{"formula": "Y2Ni3B6", "sg": "Cmmm", "case": "(010) surface, 8.6 Å film", "xc": "PBEsol", "density of states within about 0.2 eV of the Fermi level [states/eV per atom]": 0.548}
{"formula": "BeHg₂PbS₄ (beryllium mercury lead sulfide)", "sg": "P4̄2m", "xc": "HSE06", "remark": "doubtful: it includes the strain energy of another functional's geometry", "formation energy [eV/atom]": -0.38}
{"formula": "Y-Co-Al-Sn compound Y₃CoAl₃Sn₂", "sg": "P6̄2m", "case": "(101̄0) slab, film 12.4 angstroms in thickness", "xc": "PBEsol", "surface energy [J/m2]": 1.16}
{"formula": "Ba-Zn-Al compound BaZnAl₃", "sg": "I4̄m2", "case": "(100) slab, film 8.9 angstroms in thickness", "xc": "HSE06", "work function [eV]": 3.51}
{"formula": "Mg-Zr compound MgZr", "sg": "P4/nmm", "case": "(001) slab, film 9.5 angstroms in thickness", "xc": "HSE06", "work function [eV]": 3.14}
{"formula": "Mn6ZnGeN2", "sg": "P4/mmm", "xc": "r2SCAN", "remark": "doubtful", "density of states within about 0.4 eV of the Fermi level [states/eV per atom]": 0.506, "spin polarisation near the Fermi level [%]": -47.34, "largest spin moment on one atom [μB]": 3.361}
{"formula": "SrMoN₃ (strontium molybdenum nitride)", "sg": "P1", "case": "Ge substitutional on N (site 4 of 6), 1 of 18 replaced", "xc": "HSE06", "theoretical widest gap near the Fermi level [eV]": 0.896, "theoretical gap between filled and empty levels [eV]": 0.896, "net spin moment of the cell [μB]": 1, "largest spin moment on one atom [μB]": 0.327}
{"formula": "CsHO₇S₂(010) slab", "sg": "P1̄", "case": "film 7.6 angstroms in thickness", "xc": "HISS+SOC", "electron affinity [eV]": 1.68}
{"formula": "Zr₃CoGe₂ (zirconium cobalt germanide)", "sg": "Pnma", "case": "(001) slab, film 10.4 angstroms in thickness", "xc": "r²SCAN+rVV10", "density of states within about 0.2 eV of the Fermi level [states/eV per atom]": 0.748}
{"formula": "IrPtGe₂ (iridium platinum germanide)", "sg": "P2₁/m", "case": "(010) slab, film 3.7 angstroms in thickness", "xc": "WC", "density of states within about 0.2 eV of the Fermi level [states/eV per atom]": 0.605}
{"formula": "U-Ni-Ga compound UNiGa₅", "sg": "P4/mmm", "case": "neutral Ni-on-Ga antisite defect (12-fold site), 28-atom cell, μi = μi(pure element)", "xc": "HSE06", "remark": "not the ground state; doubtful: it includes the strain energy of another functional's geometry", "formation energy [eV]": 0.29}
{"formula": "UCu₂As₂ (uranium copper arsenide)", "sg": "P3̄m1", "case": "(112̄0) slab, film 6.0 angstroms in thickness", "xc": "PBEsol+SOC", "theoretical band gap [eV]": 0.00}
{"formula": "Ga₄HgP₄Se", "sg": "Cm", "case": "Sn substitutional on P (site 1 of 4), 1 of 12 replaced", "xc": "r²SCAN+D3(BJ)-ATM+SOC", "substitution energy [eV]": 1.86}
{"formula": "Y-Co-In-Ga compound Y₄Co₄InGa", "sg": "P4/m", "xc": "HSE06", "remark": "doubtful: it relaxed to a cell whose proportions differ from the given one's by over 8%", "formation energy [eV/atom]": -0.42}
{"formula": "GaGeInTe₃", "sg": "P3m1", "xc": "PBEsol", "lattice constant a [Å]": 4.254, "lattice constant c [Å]": 10.15}
{"formula": "SbSeZr(100) slab", "sg": "Immm", "case": "film 3.8 angstroms in thickness", "xc": "PBEsol", "mean distance to the nearest neighbour [Å]": 2.608, "distance between the film's outermost nuclei [Å]": 2.942, "shortest distance between two atoms [Å]": 2.513}